DFT results

| Compound | System | Functional | Remark | Result |
|---|---|---|---|---|
| diamond cubic Si | In-Se pair (In<sub>Si</sub>–Se<sub>Si</sub>), q = 0, S = 1/2, approximately C_3v symmetry | DD-PBE0 on HSE06 geometries | probably depends on the cell's size | N↑ − N↓ summed over all In atoms 0.02 electrons; N↑ − N↓ summed over all Se atoms 0.04 electrons; N↑ − N↓ summed over all Si atoms 0.94 electrons |
| bixbyite In<sub>2</sub>O<sub>3</sub> | substitutional Mo on the In site, defect charge +1, spin quantum number 1, In lattice site coordinated to 6 O, ⟨d⟩ = 2.19 Å, point symmetry approx. C2 | HSE06 | - | N↑ − N↓ summed over all In atoms 0.06 electrons; N↑ − N↓ summed over all Mo atoms 1.62 electrons; N↑ − N↓ summed over all O atoms 0.31 electrons |